Simulation summary

Crystal; Symmetry; System; Functional; Result
HgZn2Te3; #9; Zn vacancy, site 4a at 0.0 0.25 0.5, in the growth that favours it most; r2SCAN+rVV10 with HSE06 band edges; formation energy with the Fermi level at midgap 0.46 eV
Hf2ZrC3; #164; neutral Hf vacancy, Hf-rich; r2SCAN; E_f 8.9 eV